{"formula": "La2AsN", "sg": "P4/mmm", "xc": "DFT (PBE)", "average volume per atom [Å³/atom]": 24.7}